Relaxed structures from a DFT study of Ga on Al's site near the interface of amorphous Al2O3 on amorphous InGa3Zn2O8

They can include metastable forms and reference structures, such as a clean host or a free molecule. Learned potentials proposed many of the starting structures, and made any amorphous part.

A periodic cell (Al51Ga31In10O158Zn20, charge -1, net moment 1 μB), relaxed in r2SCAN:
270
Lattice="11 0 0 0 11 0 0 0 25.3497" pbc="T T T"
Ga 8.362 3.905 0.222
O 7.866 9.377 0.21
O 0.284 9.9 0.268
In 2.504 3.899 0.434
Zn 7.574 0.337 0.718
Zn 3.605 0.674 0.684
O 5.601 7.185 0.717
Ga 9.582 9.09 0.919
Ga 5.535 5.231 0.96
Ga 3.428 7.337 1.007
O 8.939 5.466 1.142
O 5.776 3.193 1.2
O 3.677 5.465 1.153
O 1.506 7.723 1.194
In 10.975 6.186 1.254
O 8.976 2.82 1.598
O 2.983 2.285 1.67
Zn 10.92 2.857 1.695
O 3.287 10.088 1.713
O 0.351 0.975 1.757
Zn 1.431 9.71 1.9
O 8.976 10.557 2.118
O 6.263 0.353 2.169
O 0.788 4.454 2.309
O 9.851 7.797 2.315
Ga 6.024 2.096 2.615
O 5.996 5.507 2.797
Zn 8.286 6.402 2.756
O 3.917 7.81 2.78
O 7.24 8.001 3.078
Ga 10.271 0.374 3.164
Zn 8.706 3.664 3.278
Ga 5.609 7.284 3.335
Ga 3.836 9.853 3.441
Ga 2.809 2.01 3.453
In 7.274 10.015 3.465
O 0.366 9.826 3.593
O 0.929 6.713 3.847
O 4.633 2.537 3.858
O 7.269 2.462 3.926
Zn 4.754 4.575 3.899
Ga 10.69 8.069 3.953
O 2.844 0.335 4.11
Ga 1.252 4.806 4.069
O 9.993 1.885 4.251
O 8.72 5.246 4.287
Zn 2.77 7.136 4.327
O 5.404 9.765 4.387
O 1.74 2.946 4.57
O 3.089 5.215 4.667
O 8.671 10.695 4.897
O 2.939 8.913 5.032
Zn 1.588 10.346 5.128
Ga 8.297 1.533 5.198
O 5.154 7.223 5.162
Ga 5.469 2.454 5.563
O 5.889 4.264 5.609
O 10 7.992 5.622
O 0.501 4.702 5.811
Zn 10.695 2.902 5.855
Ga 4.611 8.856 5.972
O 6.638 1.141 6.09
In 7.808 4.999 6.193
Zn 4.801 5.853 6.402
O 8.739 2.877 6.484
In 2.423 3.868 6.533
Zn 10.73 6.332 6.575
O 4.027 2.436 6.731
In 9.113 9.582 6.68
O 0.527 10.292 6.682
O 4.52 10.456 6.987
O 7.068 9.166 7.181
O 0.938 2.455 7.426
O 1.332 7.06 7.428
Ga 6.302 10.819 7.379
O 9.181 5.747 7.491
O 6.315 6.011 7.643
Zn 1.496 0.585 7.746
O 3.639 5.096 7.744
O 4.202 8.052 7.778
Ga 0.84 8.743 7.766
O 8.829 0.256 8.069
Ga 4.426 1.926 8.447
In 8.021 2.228 8.465
O 10.101 8.852 8.476
O 6.111 1.173 8.693
Zn 2.871 6.713 8.671
Ga 3.844 9.795 8.667
In 6.176 7.834 8.758
O 3.128 0.748 8.898
Ga 5.439 4.835 8.932
O 2.01 9.544 8.889
O 7.112 4 9.117
Ga 0.355 2.739 9.196
Zn 8.758 5.12 9.242
O 9.634 3.226 9.523
O 5.466 9.706 9.625
O 0.23 0.884 9.711
O 4.495 3.3 9.661
O 1.612 3.962 9.797
Ga 9.578 10.924 9.77
Ga 9.488 7.919 9.927
O 4.857 6.31 9.952
O 7.753 7.376 10.01
Zn 1.883 0.067 10.36
O 9.997 6.226 10.409
O 2.021 6.965 10.539
Zn 6.287 0.234 10.557
O 8.193 0.984 10.566
Ga 3.076 3.363 10.814
O 9.823 9.481 10.999
In 0.729 5.411 11.129
O 2.967 9.836 11.316
O 2.451 1.778 11.538
In 9.123 2.57 11.647
Zn 7.899 6.302 11.729
Ga 4.505 6.348 11.751
Ga 2.169 8.3 11.819
O 10.994 3.505 11.975
O 3.546 4.686 12.037
O 5.317 1.023 12.062
O 8.241 4.45 12.171
O 6.125 6.866 12.448
Zn 3.658 0.192 12.514
O 10.293 1.087 12.845
Ga 1.069 1.587 12.804
Ga 9.882 9.122 12.849
O 3.499 7.48 12.86
O 8.551 7.828 12.981
O 0.658 8.341 13
O 0.603 5.649 13.258
Ga 6.189 1.86 13.404
O 1.96 0.099 13.514
Ga 6.8 8.233 13.542
O 8.033 2.112 13.643
O 5.997 3.673 13.676
Al 0.061 4.055 13.68
Zn 4.114 4.125 13.76
Al 7.839 4.076 13.848
O 6.61 10.028 13.779
O 1.301 2.872 14.082
Al 0.709 7.054 14.258
O 9.741 10.024 14.451
Ga 9.465 0.944 14.598
O 9.571 4.021 14.613
Ga 3.784 7.54 14.733
O 7.534 5.59 14.814
O 4.248 5.686 15.019
O 5.542 1.357 15.123
O 5.849 7.612 15.102
O 3.423 9.377 15.099
Al 2.025 10.507 15.144
O 2.095 6.774 15.257
O 10.367 7.283 15.343
Al 6.515 10.843 15.311
O 3.329 3.43 15.509
Al 5.916 5.79 15.636
Al 8.806 6.497 15.749
O 8.104 0.371 15.923
O 10.583 1.903 15.913
Al 1.492 2.526 15.853
Al 2.598 5.135 15.893
Al 9.994 8.999 15.959
O 0.726 9.665 16.05
O 2.335 0.975 16.052
O 0.904 4.289 16.146
O 8.312 8.22 16.113
Al 4.838 2.698 16.168
Al 9.893 3.574 16.407
O 5.871 4.125 16.493
O 5.798 9.816 16.521
Al 4.13 9.383 16.747
Al 6.631 8.219 16.758
O 9.064 5.185 16.946
O 8.172 2.874 16.958
O 4.182 7.689 17.091
O 6.762 6.373 17.191
Al 7.394 4.421 17.375
Al 8.064 1.214 17.486
O 2.743 5.332 17.634
O 4.407 1.952 17.668
O 2.974 10.217 17.659
O 1.647 2.54 17.822
Al 1.226 9.632 17.783
Al 2.78 1.039 17.931
O 10.289 9.118 18.113
O 10.399 3.465 18.229
Al 1.278 4.36 18.232
Al 2.99 7.002 18.177
O 1.512 7.966 18.235
O 6.635 0.623 18.339
O 9.46 0.818 18.498
O 6.952 8.55 18.48
O 0.988 0.208 18.606
Al 0.026 1.812 18.563
O 0.218 5.748 18.568
Al 7.353 6.844 18.945
Al 9.573 5.065 18.961
Al 10.859 7.443 18.955
O 7.611 4.785 19.096
O 9.097 6.875 19.101
Al 5.237 1.563 19.218
Al 6.481 10.074 19.397
Al 9.559 10.248 19.354
O 3.504 0.944 19.681
O 4.831 9.363 19.671
O 3.556 6.827 19.817
O 1.957 4.268 20.041
O 6.062 2.92 20.13
O 6.056 6.45 20.095
O 8.064 10.086 20.241
O 0.558 1.893 20.28
Al 1.081 0.149 20.494
Al 6.238 4.708 20.525
O 5.822 0.473 20.633
O 2.203 9.745 20.594
O 9.887 4.708 20.684
O 0.297 7.496 20.677
Al 5.006 7.839 20.66
Al 3.878 10.477 20.689
Al 3.023 5.491 20.81
O 10.538 10.317 20.787
Al 1.4 3.058 21.227
O 4.456 4.601 21.377
Al 6.664 1.83 21.487
Al 0.147 5.83 21.545
Al 1.835 8.151 21.541
O 6.357 8.581 21.63
O 1.905 6.252 21.942
O 3.691 8.229 21.905
Al 7.708 9.577 21.905
O 8.343 2.351 21.973
O 7.276 4.887 22.032
Al 8.962 4.222 22.146
O 2.771 2.455 22.243
O 1.109 0.388 22.291
O 0.517 3.994 22.401
O 4.013 10.946 22.49
Al 10.723 10.173 22.606
Al 4.211 3.403 22.662
O 9.194 9.057 22.731
O 5.708 2.474 22.843
O 9.87 6.04 22.769
O 7.199 0.104 22.863
O 0.911 8.82 23.041
Al 2.576 0.837 23.051
Al 6.652 5.771 23.446
O 5.077 6.388 23.418
Al 8.533 1.368 23.467
Al 4.292 7.911 23.5
Al 5.469 10.807 23.536
Al 9.325 7.473 23.558
O 10.032 0.483 23.879
O 9.326 3.769 23.936
O 7.654 7.112 24.05
Al 0.092 3.976 24.074
O 5.457 9.148 24.158
O 4.094 3.496 24.421
O 2.959 8.013 24.645
O 2.162 0.568 24.706
Al 5.756 2.61 24.767
O 6.689 4.579 24.822
Al 1.131 8.385 24.787
O 5.17 0.878 24.9
O 7.582 1.927 24.865
O 0.966 5.179 24.999
O 10.342 7.704 24.993
O 0.558 2.603 25.085
Al 6.653 8.199 25.077
Al 0.45 0.757 25.235

A periodic cell (Al51Ga31In10O158Zn20), relaxed in r2SCAN:
270
Lattice="11 0 0 0 11 0 0 0 25.3497" pbc="T T T"
O 7.866 9.376 0.204
Ga 8.333 3.921 0.284
O 0.288 9.913 0.282
In 2.512 3.899 0.442
O 5.589 7.197 0.649
Zn 7.537 0.318 0.667
Zn 3.605 0.676 0.701
Ga 9.584 9.097 0.924
Ga 5.535 5.248 0.962
Ga 3.451 7.357 0.989
O 3.68 5.478 1.129
O 8.952 5.492 1.117
O 5.807 3.205 1.206
O 1.528 7.738 1.178
In -0.001 6.203 1.271
O 8.99 2.842 1.635
O 3.003 2.292 1.689
Zn 10.934 2.874 1.723
O 3.289 10.086 1.72
O 0.354 0.992 1.78
Zn 1.432 9.707 1.918
O 8.982 10.554 2.125
O 6.278 0.354 2.168
O 0.802 4.466 2.329
O 9.865 7.798 2.317
Ga 6.038 2.094 2.621
O 5.994 5.529 2.792
Zn 8.295 6.388 2.769
O 3.935 7.807 2.773
O 7.25 7.998 3.064
Ga 10.273 0.374 3.179
Zn 8.723 3.626 3.347
Ga 5.619 7.301 3.37
Ga 3.838 9.851 3.45
Ga 2.826 2.008 3.473
In 7.287 10.014 3.463
O 0.372 9.831 3.613
O 4.651 2.532 3.871
Zn 4.774 4.573 3.908
O 0.929 6.713 3.852
O 7.27 2.426 3.958
Ga 10.691 8.074 3.967
O 2.843 0.33 4.121
Ga 1.27 4.803 4.095
O 9.995 1.877 4.284
O 8.701 5.233 4.308
Zn 2.774 7.135 4.314
O 5.416 9.745 4.378
O 1.76 2.945 4.591
O 3.106 5.22 4.666
O 8.673 10.678 4.919
O 2.947 8.909 5.025
Ga 8.297 1.504 5.239
O 5.166 7.221 5.184
Zn 1.6 10.35 5.171
Ga 5.492 2.44 5.578
O 5.901 4.256 5.613
O 9.971 7.975 5.617
O 0.51 4.689 5.834
Zn 10.688 2.896 5.919
Ga 4.609 8.853 5.983
O 6.648 1.13 6.152
In 7.797 4.994 6.232
Zn 4.78 5.838 6.406
O 8.742 2.856 6.511
In 2.414 3.827 6.567
Zn 10.733 6.335 6.592
O 4.052 2.438 6.747
In 9.129 9.571 6.711
O 0.522 10.262 6.707
O 4.514 10.451 6.984
O 7.082 9.166 7.199
O 1.352 7.058 7.41
O 0.942 2.427 7.475
O 9.191 5.721 7.504
Ga 6.282 10.795 7.45
O 6.295 6.01 7.648
O 3.625 5.082 7.742
O 4.186 8.052 7.788
Ga 0.856 8.723 7.813
Zn 1.408 0.519 7.914
O 8.875 0.242 8.117
Ga 4.432 1.934 8.468
In 8.025 2.199 8.494
O 10.103 8.775 8.46
O 6.112 1.183 8.734
Zn 2.868 6.69 8.684
Ga 3.825 9.801 8.672
In 6.157 7.829 8.765
O 3.158 0.742 8.927
O 1.995 9.579 8.93
Ga 5.442 4.835 8.955
O 7.118 3.995 9.075
Ga 0.376 2.736 9.268
Zn 8.782 5.093 9.263
O 9.636 3.201 9.524
O 5.49 9.738 9.565
O 0.284 0.864 9.746
O 4.486 3.313 9.675
O 1.599 4.027 9.774
Ga 9.599 10.97 9.841
Ga 9.451 7.926 9.933
O 4.849 6.308 9.969
O 7.72 7.387 10.021
O 9.961 6.239 10.432
Zn 2.094 0.172 10.541
O 1.995 6.981 10.511
Zn 6.211 0.252 10.619
O 8.178 1.006 10.59
Ga 3.047 3.405 10.817
O 9.785 9.487 10.998
In 0.713 5.451 11.146
O 3.081 9.782 11.373
O 2.32 1.881 11.499
In 9.104 2.591 11.679
Zn 7.872 6.307 11.738
Ga 4.486 6.36 11.783
Ga 2.187 8.281 11.827
O 10.905 3.625 11.953
O 3.545 4.698 12.036
O 5.236 0.867 12.171
O 8.144 4.441 12.158
O 6.109 6.885 12.46
Ga 9.88 9.108 12.849
O 10.289 1.141 12.854
Ga 1.109 1.533 12.871
O 3.454 7.423 12.906
O 8.53 7.833 12.99
O 0.638 8.328 12.955
Zn 3.888 10.575 12.987
O 0.695 5.655 13.288
Ga 6.133 1.812 13.428
O 1.94 0.068 13.541
Ga 6.783 8.222 13.576
O 7.992 2.106 13.652
O 5.947 3.632 13.693
Al 0.043 4.086 13.664
Al 7.78 4.061 13.846
Zn 4.089 4.16 13.769
O 6.503 10.001 13.845
O 1.275 2.903 14.06
Al 0.768 7.085 14.254
O 9.709 10.029 14.438
Ga 9.422 0.947 14.594
O 9.542 4.064 14.597
O 3.538 9.496 14.739
O 7.5 5.576 14.821
Ga 3.809 7.665 14.869
O 4.227 5.73 15.042
O 5.491 1.342 15.158
O 5.873 7.608 15.154
Al 2.133 10.498 15.199
O 2.099 6.855 15.339
O 10.377 7.277 15.287
Al 6.412 10.812 15.391
O 3.304 3.459 15.503
Al 5.891 5.793 15.658
Al 8.837 6.461 15.69
Al 1.464 2.561 15.823
O 8.04 0.355 15.927
O 10.549 1.923 15.893
Al 2.586 5.166 15.871
Al 10.011 8.985 15.918
O 2.319 1.035 16.03
O 0.75 9.633 16.008
O 0.877 4.314 16.135
O 8.35 8.181 16.119
Al 4.804 2.709 16.164
Al 9.859 3.576 16.389
O 5.847 4.125 16.501
O 5.768 9.765 16.632
Al 6.696 8.204 16.756
O 9.043 5.192 16.946
O 8.151 2.872 16.957
O 4.084 7.718 17.109
O 6.726 6.364 17.228
Al 7.373 4.419 17.372
Al 8.033 1.205 17.489
O 2.926 10.238 17.483
O 2.72 5.297 17.623
Al 4.367 9.353 17.605
O 4.402 1.96 17.675
Al 1.199 9.631 17.738
O 1.623 2.556 17.813
Al 2.757 1.067 17.879
Al 2.893 6.954 18.146
O 10.279 9.126 18.097
O 10.39 3.486 18.22
Al 1.238 4.362 18.198
O 1.492 7.998 18.292
O 6.635 0.593 18.392
O 9.471 0.845 18.46
Al 0.022 1.827 18.539
O 0.212 5.779 18.546
O 6.938 8.518 18.519
O 0.981 0.203 18.581
Al 9.575 5.074 18.939
Al 7.34 6.802 18.962
Al 10.828 7.462 18.973
O 7.596 4.763 19.105
O 9.08 6.87 19.125
Al 5.24 1.541 19.215
Al 9.608 10.297 19.329
O 4.71 9.372 19.409
Al 6.525 9.999 19.546
O 3.456 0.928 19.644
O 3.549 6.808 19.772
O 1.927 4.29 20.041
O 6.052 6.414 20.133
O 6.089 2.833 20.192
O 0.555 1.897 20.261
O 8.14 10.226 20.256
Al 1.115 0.164 20.466
Al 6.242 4.642 20.531
O 5.695 0.384 20.624
Al 4.966 7.798 20.555
O 2.23 9.755 20.594
O 9.908 4.729 20.668
O 0.278 7.489 20.701
Al 3.897 10.515 20.698
Al 3.028 5.479 20.797
O 10.589 10.299 20.767
Al 1.397 3.058 21.211
O 6.341 8.81 21.236
O 4.454 4.567 21.355
Al 1.824 8.173 21.523
Al 6.689 1.697 21.564
Al 0.168 5.822 21.55
O 3.741 8.27 21.834
O 1.935 6.277 21.938
Al 7.718 9.665 21.89
O 8.369 2.376 21.957
O 7.289 4.877 22.032
Al 8.969 4.23 22.094
O 2.766 2.464 22.24
O 1.102 0.416 22.276
O 0.522 3.995 22.402
O 3.978 10.957 22.514
Al 10.725 10.212 22.589
Al 4.22 3.385 22.656
O 9.178 9.085 22.727
O 7.096 0.144 22.768
O 9.881 5.985 22.815
O 5.709 2.454 22.865
O 0.908 8.845 23.034
Al 2.554 0.857 23.059
O 5.097 6.413 23.314
Al 6.657 5.769 23.427
Al 9.344 7.479 23.539
Al 4.285 7.915 23.454
Al 5.451 10.834 23.525
Al 8.776 1.749 23.576
O 10.073 0.565 23.912
O 9.341 3.613 23.933
O 7.652 7.138 23.977
O 5.512 9.132 24.033
Al 0.114 3.995 24.079
O 4.102 3.49 24.424
O 2.973 8.038 24.615
O 2.165 0.584 24.719
Al 5.755 2.596 24.773
O 6.704 4.613 24.826
Al 1.136 8.409 24.782
O 5.193 0.856 24.935
O 7.585 1.957 24.886
O 0.968 5.201 25.006
O 10.346 7.721 24.983
Al 6.663 8.207 25.034
O 0.591 2.634 25.111
Al 0.465 0.772 25.265

A periodic cell (Al51Ga31In10O158Zn20), relaxed in r2SCAN:
270
Lattice="11 0 0 0 11 0 0 0 25.3497" pbc="T T T"
Ga 8.357 3.888 0.223
O 7.856 9.368 0.226
O 0.276 9.896 0.277
In 2.507 3.894 0.421
Zn 7.546 0.322 0.706
Zn 3.6 0.674 0.677
O 5.616 7.185 0.756
Ga 9.576 9.084 0.922
Ga 5.536 5.227 0.957
Ga 3.413 7.326 1.01
O 5.776 3.186 1.204
O 8.929 5.449 1.163
O 3.676 5.458 1.16
In 10.961 6.179 1.245
O 1.496 7.715 1.201
O 8.97 2.809 1.612
O 2.978 2.288 1.672
Zn 10.916 2.862 1.686
O 3.28 10.103 1.727
O 0.351 0.98 1.754
Zn 1.431 9.7 1.895
O 8.969 10.547 2.133
O 6.259 0.346 2.178
O 0.762 4.46 2.328
O 9.847 7.788 2.323
Ga 6.022 2.089 2.615
O 5.993 5.495 2.802
Zn 8.284 6.4 2.766
O 3.905 7.814 2.78
Ga 10.276 0.374 3.146
O 7.241 7.989 3.124
Zn 8.675 3.678 3.265
Ga 5.6 7.277 3.312
Ga 3.831 9.861 3.449
Ga 2.803 2.006 3.451
In 7.269 10.006 3.467
O 0.361 9.825 3.592
O 4.63 2.534 3.861
O 7.261 2.452 3.94
Zn 4.745 4.568 3.891
O 0.931 6.715 3.884
Ga 10.689 8.069 3.954
O 2.84 0.342 4.128
Ga 1.245 4.809 4.077
O 9.999 1.848 4.273
O 8.713 5.236 4.303
Zn 2.777 7.135 4.333
O 5.398 9.778 4.399
O 1.736 2.942 4.576
O 3.088 5.204 4.675
O 8.635 10.679 4.926
O 2.928 8.917 5.038
O 5.126 7.226 5.149
Zn 1.574 10.347 5.124
Ga 8.3 1.522 5.201
Ga 5.478 2.453 5.555
O 5.889 4.263 5.613
O 10.002 7.994 5.626
Zn 10.703 2.89 5.848
O 0.506 4.69 5.826
Ga 4.597 8.857 5.97
O 6.645 1.156 6.121
In 7.8 4.987 6.205
Zn 4.792 5.854 6.389
O 8.751 2.864 6.489
In 2.429 3.854 6.523
Zn 10.727 6.326 6.57
O 4.039 2.437 6.731
In 9.108 9.574 6.686
O 0.512 10.293 6.676
O 4.516 10.453 6.992
O 7.071 9.168 7.203
O 0.947 2.441 7.432
O 1.331 7.057 7.421
Ga 6.293 10.815 7.38
O 9.177 5.741 7.486
O 6.3 6.02 7.635
O 3.632 5.091 7.734
Ga 0.835 8.739 7.75
Zn 1.489 0.564 7.763
O 4.193 8.053 7.786
O 8.844 0.251 8.077
Ga 4.433 1.923 8.445
In 8.024 2.212 8.46
O 10.1 8.836 8.465
O 6.113 1.165 8.701
Zn 2.864 6.706 8.667
Ga 3.839 9.795 8.674
In 6.165 7.83 8.764
O 3.134 0.753 8.899
Ga 5.431 4.834 8.915
O 1.996 9.571 8.86
O 7.108 3.993 9.057
Ga 0.355 2.739 9.196
Zn 8.756 5.116 9.241
O 9.633 3.219 9.515
O 5.465 9.704 9.628
O 0.233 0.884 9.71
O 4.494 3.303 9.652
O 1.609 3.96 9.794
Ga 9.581 10.93 9.78
O 4.853 6.3 9.948
Ga 9.485 7.912 9.918
O 7.754 7.357 9.991
Zn 1.893 0.082 10.367
O 10.005 6.222 10.391
O 2.011 6.962 10.525
Zn 6.284 0.233 10.562
O 8.195 0.991 10.561
Ga 3.075 3.359 10.81
O 9.814 9.48 10.983
In 0.726 5.407 11.137
O 2.97 9.823 11.291
O 2.447 1.774 11.523
In 9.131 2.572 11.654
Zn 7.891 6.305 11.73
Ga 4.502 6.341 11.751
Ga 2.167 8.293 11.812
O 10.99 3.517 11.979
O 3.541 4.68 12.029
O 5.309 1.018 12.055
O 8.224 4.448 12.142
O 6.12 6.879 12.431
Zn 3.667 0.162 12.517
O 10.297 1.077 12.822
Ga 1.073 1.572 12.801
Ga 9.879 9.124 12.842
O 3.492 7.474 12.85
O 8.543 7.837 12.954
O 0.649 8.336 12.977
O 0.615 5.65 13.255
Ga 6.186 1.859 13.398
O 1.965 0.08 13.497
Ga 6.796 8.239 13.539
O 8.032 2.108 13.616
O 5.993 3.673 13.652
Al 0.079 4.056 13.7
Zn 4.11 4.122 13.758
Al 7.834 4.082 13.83
O 6.603 10.036 13.765
O 1.319 2.858 14.062
Al 0.707 7.059 14.252
O 9.739 10.026 14.438
Ga 9.463 0.944 14.588
O 9.562 4.015 14.591
Ga 3.782 7.541 14.732
O 7.53 5.598 14.792
O 4.245 5.686 15.006
O 5.538 1.359 15.111
O 5.845 7.614 15.09
O 3.428 9.38 15.085
Al 2.027 10.505 15.138
O 2.092 6.782 15.251
O 10.357 7.287 15.326
Al 6.512 10.845 15.303
O 3.327 3.432 15.502
Al 5.914 5.791 15.625
Al 8.797 6.5 15.742
Al 1.494 2.526 15.84
O 8.101 0.375 15.909
O 10.581 1.904 15.887
Al 2.585 5.138 15.882
O 2.336 0.975 16.039
Al 9.991 9.001 15.954
O 0.725 9.663 16.037
O 0.889 4.29 16.088
O 8.307 8.226 16.096
Al 4.835 2.7 16.163
Al 9.891 3.575 16.392
O 5.873 4.125 16.476
O 5.795 9.816 16.512
Al 4.128 9.382 16.739
Al 6.63 8.221 16.75
O 8.173 2.873 16.947
O 9.061 5.184 16.93
O 4.173 7.685 17.075
O 6.764 6.375 17.176
Al 7.394 4.419 17.366
Al 8.063 1.214 17.477
O 2.727 5.329 17.622
O 2.971 10.217 17.648
O 4.405 1.953 17.661
O 1.644 2.547 17.803
Al 1.223 9.632 17.773
Al 2.777 1.04 17.924
O 10.284 9.121 18.098
O 10.401 3.466 18.215
Al 1.28 4.356 18.249
Al 2.983 7 18.168
O 1.508 7.967 18.228
O 6.634 0.625 18.331
O 9.459 0.816 18.489
O 6.949 8.55 18.471
O 0.99 0.211 18.596
Al 0.023 1.811 18.558
O 0.217 5.745 18.566
Al 7.351 6.845 18.936
Al 10.858 7.442 18.948
Al 9.57 5.064 18.955
O 7.609 4.786 19.086
O 9.096 6.875 19.087
Al 5.235 1.567 19.213
Al 9.554 10.245 19.347
Al 6.48 10.076 19.386
O 3.503 0.946 19.674
O 4.832 9.363 19.671
O 3.553 6.823 19.807
O 1.961 4.262 20.041
O 6.058 2.924 20.129
O 6.056 6.452 20.089
O 8.059 10.079 20.237
O 0.56 1.892 20.272
Al 1.081 0.148 20.487
Al 6.238 4.711 20.522
O 5.82 0.476 20.629
O 2.206 9.745 20.595
O 9.881 4.71 20.679
O 0.293 7.499 20.671
Al 5.003 7.838 20.656
Al 3.88 10.483 20.683
Al 3.022 5.492 20.809
O 10.537 10.314 20.778
Al 1.398 3.054 21.227
O 4.457 4.609 21.386
Al 6.661 1.835 21.483
Al 0.14 5.833 21.537
Al 1.831 8.149 21.536
O 6.348 8.572 21.644
O 1.897 6.248 21.937
O 3.687 8.21 21.906
Al 7.702 9.57 21.902
O 8.34 2.348 21.977
O 7.274 4.886 22.033
Al 8.962 4.221 22.145
O 2.77 2.453 22.244
O 1.102 0.388 22.286
O 0.507 3.986 22.398
O 4.012 10.941 22.49
Al 10.72 10.169 22.597
Al 4.21 3.4 22.66
O 9.19 9.055 22.73
O 5.707 2.471 22.845
O 9.87 6.038 22.769
O 7.197 0.094 22.868
Al 2.572 0.831 23.046
O 0.906 8.817 23.042
Al 6.652 5.766 23.449
Al 8.527 1.356 23.464
O 5.076 6.385 23.464
Al 4.286 7.907 23.503
Al 5.466 10.799 23.536
Al 9.321 7.47 23.554
O 10.03 0.478 23.881
O 9.322 3.776 23.944
Al 0.088 3.975 24.071
O 7.654 7.105 24.056
O 5.449 9.142 24.17
O 4.095 3.488 24.423
O 2.157 0.564 24.703
O 2.953 8.01 24.653
Al 5.756 2.605 24.765
O 6.688 4.572 24.827
Al 1.124 8.382 24.786
O 5.178 0.87 24.906
O 7.585 1.923 24.869
O 0.965 5.174 25.004
O 10.334 7.699 24.997
O 0.557 2.603 25.087
Al 6.646 8.188 25.079
Al 0.444 0.754 25.228
